formula & system & method & remark & result \\
\hline
silanol-terminated SiO2 (α-cristobalite, (101) face) with 4.9 single ≡Si–OH sites per nm² & C atom (in C6H17HfN2S; bonded to 3 H and C; one of 2 alike) of the adsorbed product of the step O-Hf(NEtMe)3* + H2S → O-Hf(NEtMe)2(SH)* + HNEtMe (earlier: Hf(NEtMe)4 binds at O-H and loses NEtMe as HNEtMe), θ = 0.61 nm⁻² & PBEsol ΔSCF on r2SCAN+rVV10 geometries & its lab check passed, but had no case like this; the product may have lower forms & C 1s BE (vs. E_vac of the adsorbate-free surface, one-point calibration to experiment) 289.69 eV \\
TiN(111), with a full layer of NH in the places of the next N & C atom (in C2H6Ga; bonded to 3 H and Ga; one of 2 alike) of the adsorbed product of the step N-H* + GaMe3 → N-GaMe2* + CH4, coverage 1.08 per nm² & r2SCAN ΔSCF on r2SCAN+rVV10 geometries & its lab check passed, but had no case like this; an idealized termination; the product may have lower forms; the hole is probably overscreened in this small cell & C 1s binding energy (referenced to the Fermi level, calibrated to one measured line) 284.48 eV \\
clean Ge(100)-p(2×2) with buckled dimers & C atom (in C4H10Al; bonded to 3 H and C; one of 2 alike) of reacted AlEt3 (split into C4H10Al (on Ge) and C2H5 (on Ge)), θ = 0.78 nm⁻² & PBEsol ΔSCF on r2SCAN+rVV10 geometries & its lab check passed, but had no case like this; other products may be lower & C 1s BE (vs. E_vac of the adsorbate-free surface, one-point calibration to experiment) 289.28 eV \\
pristine C54 TiSi2(001) & C atom (in C6MoO5; bonded to O and Mo; C-O 1.18 Å, C-Mo 2.02 Å) of reacted Mo(CO)6 (split into C6MoO5 (on Si and Ti) and O (on Si and Ti)), θ = 0.64 nm⁻² & r2SCAN ΔSCF on r2SCAN+rVV10 geometries & its lab check passed, but had no case like this; the thin slab distorts; the surface is metastable, as it has a lower form; other products may be lower & C 1s binding energy (referenced to the Fermi level, calibrated to one measured line) 286.30 eV \\
clean MgO(100) surface & C atom (in a molecule with no bond to the surface; bonded to 3 H and C; one of 2 alike) of intact adsorbed Ru(EtCp)2, θ = 0.71 nm⁻² & HSE06 ΔSCF on r2SCAN+rVV10 geometries & its lab check passed, but had no case like this & C 1s BE (vs. E_vac of the adsorbate-free surface, one-point calibration to experiment) 289.51 eV \\
AlN(0001) with 3/4 ML of F (1 ML = one per top-layer Al atom) & C atom (bonded to 3 H and Al) of intact adsorbed AlMe3, θ = 1.00 nm⁻² & HSE06 ΔSCF on r2SCAN+rVV10 geometries & its lab check passed, but had no case like this; the slab has an unscreened polarization field; the slab's own field lowers the top's lines by roughly 0.55 eV against the substrate's; a bond of the surface opens & C 1s BE (vs. E_vac of the adsorbate-free surface, one-point calibration to experiment) 289.28 eV \\
clean monoclinic ZrO2(001) surface & C atom (in C2H5S; bonded to 3 H and C) of reacted EtSH (split into C2H5S (on Zr) and H (on O)), θ = 0.93 nm⁻² & PBEsol ΔSCF on r2SCAN+rVV10 geometries & its lab check passed, but had no case like this; the surface is metastable, as it has a lower form; other products may be lower & C 1s BE (vs. E_vac of the adsorbate-free surface, one-point calibration to experiment) 289.94 eV \\
clean monoclinic HfO2(-111) surface & C atom (bonded to 3 H and N; one of 5 alike) of intact adsorbed ZrCp(NMe2)3, θ = 0.76 nm⁻² & HSE06 ΔSCF on r2SCAN+rVV10 geometries & its lab check passed, but had no case like this & C 1s BE (vs. E_vac of the adsorbate-free surface, one-point calibration to experiment) 290.43 eV \\
clean W(110) surface & C atom (bonded to 2 H and C, and to 3 W of the surface; one of 2 alike) of intact adsorbed (2,4-dimethylpentadienyl)(ethylcyclopentadienyl)ruthenium, θ = 0.88 nm⁻² & PBEsol ΔSCF on r2SCAN+rVV10 geometries & its lab check passed, but had no case like this; partly dissociated, with a bond stretched by over 18% & C 1s binding energy (referenced to the Fermi level, calibrated to one measured line) 284.62 eV \\
hydroxylated (111) surface of bixbyite-type In2O3 with a bridging OH coverage of 3.4 nm⁻² & C atom (in C8H25HfN4; bonded to 3 H and N; one of 8 alike) of reacted Hf(NMe2)4 (turned into C8H25HfN4 (with H from the slab, on In and O)), θ = 0.56 nm⁻² & r2SCAN ΔSCF on r2SCAN+rVV10 geometries & its lab check passed, but had no case like this; other products may be lower & C 1s BE (vs. E_vac of the adsorbate-free surface, one-point calibration to experiment) 289.81 eV \\
clean Pd(111) surface & C atom (in C2H5; bonded to 3 H and C) of the adsorbed product of the step ZnEt2 → ZnEt* + Et*, θ = 0.95 nm⁻² & r2SCAN ΔSCF on r2SCAN+rVV10 geometries & its lab check passed, but had no case like this; the product may have lower forms & C 1s binding energy (referenced to the Fermi level, calibrated to one measured line) 283.81 eV \\
hydroxylated bixbyite Y2O3(111), with 3.1 bridging OH per nm² & C atom (in C3H9Si; bonded to 3 H and Si; C-Si 1.87 Å; one of 2 alike) of reacted SiMe3Cl (split into C3H9Si (on O) and Cl (on Y)), coverage 0.52 per nm² & r2SCAN ΔSCF on r2SCAN+rVV10 geometries & its lab check passed, but had no case like this; other products may be lower & C 1s BE (vs. E_vac of the adsorbate-free surface, one-point calibration to experiment) 288.21 eV \\
bare Cu(111) & C atom (in C2H6N; bonded to 3 H and N; one of 4 alike) of the adsorbed product of the step Ti(NMe2)3* → Ti(NMe2)2* + NMe2* (earlier: Ti(NMe2)4 dissociates at its bond to NMe2), coverage 1.14 per nm² & RPBE ΔSCF on r2SCAN+rVV10 geometries & its lab check passed, but had no case like this; the product may have lower forms & C 1s binding energy (referenced to the Fermi level, calibrated to one measured line) 285.16 eV \\
clean Cu2O(111) surface & C atom (in C13H17HfO; bonded to 3 H and O) of reacted Hf(MeCp)2Me(OMe) (split into C13H17HfO (on O) and CH3 (on Cu)), θ = 0.81 nm⁻² & HSE06 ΔSCF on r2SCAN+rVV10 geometries & its lab check passed, but had no case like this; another termination may be more stable; the surface is metastable, as it has a lower form; includes a rearrangement of the slab; other products may be lower & C 1s BE (vs. E_vac of the adsorbate-free surface, one-point calibration to experiment) 291.45 eV \\
bare β-Si3N4(0001) & C atom (in C12H9Co2O6; bonded to O and Co, and to N of the surface; one of 2 alike) of reacted dicobalt hexacarbonyl tert-butylacetylene (split into C12H9Co2O6 (on N and Si) and H (on N)), coverage 0.67 per nm² & HSE06 ΔSCF on r2SCAN+rVV10 geometries & its lab check passed, but had no case like this; the surface is metastable, as it has a lower form; other products may be lower; less sure, as electrons probably drifted into a level that the hole pulls down & C 1s BE (vs. E_vac of the adsorbate-free surface, one-point calibration to experiment) 292.64 eV \\
OH-terminated β-Ga2O3(010) with 5.8 terminal and 5.8 bridging hydroxyls per nm² & C atom (in C9H17N2Zr; bonded to 3 H and N; one of 4 alike) of the adsorbed product of the step O-H* + ZrCp(NMe2)3 → O-Zr(C5H5)(NMe2)2* + HNMe2, θ = 0.73 nm⁻² & HSE06 ΔSCF on r2SCAN+rVV10 geometries & its lab check passed, but had no case like this; the product may have lower forms & C 1s BE (vs. E_vac of the adsorbate-free surface, one-point calibration to experiment) 290.37 eV \\